First-principles data

TASK predicts that a Ge dangling bond bonded to two O atoms and one Ge atom near the interface between GeO₂ and Ge(001) in model 2 (1.2 angstroms inside the GeO₂ (amorphous) from interface 1) (remark: one site in one model; the same calculation in HSE06 missed its lab check) has a transition level above valence band of Ge (+1/-1) of 0.22 eV.